DFT results

orthorhombic Cd2SnO4 was studied in r2SCAN, where its formation energy equals -1.55 eV/atom. Within r²SCAN+rVV10, a substitutional silicon impurity at the aluminum site (Si_Al) in monoclinic Mg2AlIn intermetallic (#10) (1/8 substitution) is found to have a substitution energy of 0.37 eV. A substitutional phosphorus impurity at the silicon site (P_Si) in zinc-blende SiGe (1/16 substitution) was studied in PBEsol, where its lattice constant a equals 5.547 Å, its mean distance from the doped site to its 4 nearest neighbours equals 2.411 Å and its change in volume per atom equals -0.532 %. Within PBEsol, a neutral carbon vacancy (V_C) (next to 3 Al and 3 Zr) in rhombohedral aluminum zirconium carbide (Al4Zr2C5) (#166) (simulation box of 33 atoms) is found to have a mean outward shift of the defect site's first shell of neighbours of 0.134 Å and a largest shift of a host atom of 0.159 Å. Within PBE+D3(BJ), a 2D sheet of rhombohedral Bi2Te2S (#166) (1L) is found to have an ionization energy of 5.37 eV. tetragonal V2CrFe intermetallic (#123) was studied in PBEsol, where its formation energy equals -0.19 eV/atom. Within PBE, the monoclinic BiSb3Se2Te4 (010) surface (#8) (8.4 Å thick film) is found to have an ionization energy of 5.00 eV. Within HSE06, orthorhombic calcium ruthenium oxide (CaRuO3) (#62) is found to have a calculated band gap of 0.00 eV. Measurements on it find a band gap of 0 eV (a metal, no gap). Within r2SCAN, rhombohedral yttrium titanium tin oxide (Y4Ti3SnO14) (#166) (remark: doubtful) is found to have a hole mass (harmonic mean over directions) of 1.142 m_e. Within PBEsol, orthorhombic In3P2As (#44) (remark: doubtful: the gap is so narrow that the bands may be inverted) is found to have a hole mass (harmonic mean over directions) of 0.050 m_e. Within r2SCAN, the orthorhombic Sn2F3I (110) surface (#63) (8.1 Å thick film) (remark: doubtful: it includes the strain energy of another functional's geometry) is found to have a surface energy of 0.14 J/m2. tetragonal zirconium silicide (Zr2Si) (#140) was studied in PBEsol, where its density of states within about 0.4 eV of the Fermi level equals 0.571 states/eV per atom. The (110) facet of tetragonal Ti2AgCu intermetallic (#99) (4.5 Å thick film) was studied in r²SCAN+SOC, where its work function equals 4.23 eV. Within MACE-MPA-0 (machine-learned potential), orthorhombic zinc bismuth oxide (ZnBi2O6) (#31) is found to have a volume of 14.1 Å³/atom. Within r2SCAN, NiTi (P21/m) (under -1.5% of biaxial strain in the (010) plane) is found to have a density of states within about 0.4 eV of the Fermi level of 0.725 states/eV per atom. the orthorhombic Ni2GeSi (110) surface (#25) (6.9 Å thick film) was studied in PBE, where its work function equals 4.69 eV. monoclinic Ge3C2 (#8) was studied in PBE+D3(BJ), where its density of states within about 0.4 eV of the Fermi level equals 0.106 states/eV per atom. Within PBEsol, the (11-20) surface of Mg5S4Te (R-3m) (3.8 Å film) is found to have a calculated smallest direct gap of 1.815 eV. Within LDA, a substitutional vanadium impurity at the molybdenum site in trigonal tungsten molybdenum telluride (WMoTe4) (#164) (1/6 substitution) (remark: doubtful: the moment doesn't fit the electron count, so bands are partly filled on this k-mesh) is found to have a net spin moment of the cell of 0.565 μB and a largest spin moment on one atom of 0.292 μB. Within LDA, the rhombohedral MgSiN2 (11-20) surface (#166) (7.1 Å thick film) (remark: doubtful: it includes the strain energy of another functional's geometry) is found to have a surface energy of 2.83 J/m2. The (001) surface of CoPtGeSi (P21) (5.5 Å film) was studied in PBEsol, where its work function equals 5.15 eV. ScGaBi2O6 (R3) was studied in PBE, where its shear modulus (Hill average) equals 41.91 GPa, its Young's modulus (Hill average) equals 110.0 GPa, its highest zone-centre vibration of the computed cell equals 634.7 cm⁻¹, its energy of mixing from ScBiO3 and GaBiO3 in the R3c structure equals -0.438 meV/atom, its Poisson's ratio (Hill average) equals 0.312 and its longitudinal speed of sound in a polycrystal equals 4.434 km/s. A substitutional antimony impurity at the titanium site (Sb_Ti) (site 2 of 2) in trigonal hafnium titanium selenide (HfTi4Se10) (#164) (1/12 substitution) was studied in PBE (remark: doubtful: it includes the strain energy of another functional's geometry), where its substitution energy equals 3.34 eV. The (110) facet of titanium nitride (TiN) (10.4 Å thick film) was studied in LDA, where its work function equals 3.14 eV. As measured, TiN (Fm-3m) has a work function of 4.7 eV. trigonal WVS2Se2 (#156) was studied in PBE, where its density of states within about 0.4 eV of the Fermi level equals 0.263 states/eV per atom, its spin polarisation near the Fermi level equals -25.11 % and its largest spin moment on one atom equals 0.996 μB. Within PBEsol+D3(BJ), monoclinic indium aluminum gallium arsenide (In8AlGaAs10) (#6) (remark: doubtful: it includes the strain energy of another functional's geometry) is found to have an energy of mixing from In4GaAs5 and In4AlAs5 in the R3m structure of 0.349 meV/atom. the orthorhombic Ga3PSb2 (010) surface (#44) (19.0 Å thick film) was studied in HSE06 (remark: doubtful: the step to a band edge, which was taken from another method's bands, may not hold here), where its calculated band gap equals 0.92 eV. A neutral H interstitial in Hf3NbO8 (Pmm2) (24-atom cell, from the pure elements) was studied in PBE, where its formation energy equals 0.52 eV. Within r2SCAN, monoclinic lutetium tantalum niobium oxide (Lu2TaNbO8) (#3) is found to have a mean distance from Ta to its 6 nearest neighbours of 2.023 Å and a mean distance from Nb to its 6 nearest neighbours of 2.029 Å. Within PBEsol, the rutile-type ZrO2 (001) surface (#136) (6.5 Å thick film) is found to have an electron affinity of 2.52 eV. Measurements on ZrO2 (phase not stated) find an electron affinity of 2.4 eV. Within r2SCAN, Hf3MoW2C3N3 (P31m) is found to have a density of states within about 0.4 eV of the Fermi level of 0.359 states/eV per atom. Within HSE06@PBE, the (010) facet of orthorhombic gallium aluminum arsenide (Ga2AlAs3) (#44) (6.0 Å thick film) is found to have a calculated band gap of 0.82 eV.